Computed values

With vdW-DF2, we obtain for a neutral P monovacancy (V_P) in Fr₂AsP₂ [#69] (30-atom cell) a net spin moment of the cell of 1.01 μB and a largest spin moment on one atom of 0.184 μB.

With r²SCAN+SOC, we obtain for Co replacing Mg (Co_Mg) in EuMg₂H₆ [#123] (1 in 8) a net spin moment of the cell of 28.91 μB, a largest spin moment on one atom of 6.470 μB and a largest orbital moment on one atom, in size of 0.265 μB.

Calculations on a neutral P monovacancy (V_P) in BaTiP₂S₈ [#147] (36-atom cell) with EV93 yield a net spin moment of the cell of 0.999 μB and a largest spin moment on one atom of 0.234 μB.

Calculations on Ti substituting for Bi (next to 3 S and 3 Te) in Bi2S2Te [R3m] (1 in 14) with HSE06+D3(BJ) yield a net spin moment of the cell of 1 μB and a largest spin moment on one atom of 0.762 μB.